Within DFT (PBEsol), a thin film exposing the (10-11) face of rubidium hafnium chloride Rb₂HfCl₆ (slab thickness ca. 12 Å, Miller indices {111} in the underlying cubic lattice, K substitution at the outermost Rb positions) is found to have a mean nearest-neighbor separation of 2.618 angstrom and a height difference Δz between the highest and lowest atoms of 8.608 angstrom.
A thin film exposing the (11-20) face of calcium niobium boride CaNbB₄ (~8 Å thick, outermost Ca replaced by Sr) was studied in DFT (PBEsol), where its mean nearest-neighbor separation equals 2.001 angstrom, its height difference Δz between the highest and lowest atoms equals 7.605 angstrom and its shortest interatomic distance between a substituted site and the remainder of the film equals 2.931 angstrom.
The (11-20) surface of Hf4AuSnN2 [P-6m2] (6.5 Å film) was studied in DFT (r2SCAN), where its mean nearest-neighbor separation equals 2.302 angstrom, its separation of the film's two opposite outermost atomic planes equals 5.670 angstrom and its shortest interatomic distance equals 2.066 angstrom.
A (110) slab of monoclinic Pd₂Au₂Cu intermetallic [C2/m] (slab thickness = 3.5 Å) was studied in DFT (r2SCAN), where its mean nearest-neighbor separation equals 2.556 angstrom, its separation of the film's two opposite outermost atomic planes equals 2.898 angstrom and its shortest interatomic distance equals 2.487 angstrom.
Within DFT (r2SCAN), a (001) slab of monoclinic Ba₈AuIn₂ intermetallic [C2/m] (slab thickness = 15.1 Å) is found to have a mean nearest-neighbor separation of 3.471 angstrom, a separation of the film's two opposite outermost atomic planes of 16.01 angstrom and a shortest interatomic distance of 3.312 angstrom.
Within DFT (PBEsol), the (10-10) surface of hcp Ba [P63/mmc] (3.8 Å film) is found to have a mean nearest-neighbor separation of 4.336 angstrom, a separation of the film's two opposite outermost atomic planes of 1.263 angstrom and a shortest interatomic distance of 4.336 angstrom.
Within DFT (r2SCAN), tetragonal calcium iridium nickel phosphide CaIrNiP₂(100) [I-4m2] (slab thickness = 7.9 Å) is found to have a mean nearest-neighbor separation of 2.395 angstrom, a separation of the film's two opposite outermost atomic planes of 6.355 angstrom and a shortest interatomic distance of 2.228 angstrom.
Within DFT (r2SCAN), the (110) surface of Mg4Sn3 [Immm] (7.9 Å film) is found to have a mean nearest-neighbor separation of 3.089 angstrom, a separation of the film's two opposite outermost atomic planes of 5.339 angstrom and a shortest interatomic distance of 3.050 angstrom.
Within DFT (r2SCAN), tetragonal yttrium scandium nitride YSc₂N₃(100) [P4/nmm] (slab thickness = 4.9 Å) is found to have a mean nearest-neighbor separation of 2.150 angstrom, a separation of the film's two opposite outermost atomic planes of 3.291 angstrom and a shortest interatomic distance of 2.058 angstrom.
orthorhombic calcium cadmium oxide Ca₂CdO₃(001) [Immm] (slab thickness = 15.0 Å) was studied in hybrid DFT (HSE06), where its mean nearest-neighbor separation equals 2.313 angstrom, its separation of the film's two opposite outermost atomic planes equals 13.21 angstrom and its shortest interatomic distance equals 2.241 angstrom.
triclinic Cs₃Te₂Se₂(110) [P-1] (slab thickness = 4.4 Å) was studied in DFT (PBEsol), where its mean nearest-neighbor separation equals 2.968 angstrom, its separation of the film's two opposite outermost atomic planes equals 2.249 angstrom and its shortest interatomic distance equals 2.345 angstrom.
The (11-20) surface of BaSc2S3 [P-3m1] (5.7 Å film) was studied in DFT (r2SCAN), where its mean nearest-neighbor separation equals 2.620 angstrom, its separation of the film's two opposite outermost atomic planes equals 4.481 angstrom and its shortest interatomic distance equals 2.453 angstrom.